Simulation summary

GGA-PBEsol gives PdAuSn (I4mm) (remark: doubtful) a mean magnitude of the group velocity on the Fermi surface of 9.339 10⁵ m/s. PET-OMat-S (machine-learned potential) gives BaMgAu2Ga (I-4m2, No. 119) (remark: without LO-TO splitting) a highest Γ-point phonon frequency of 218 cm^-1.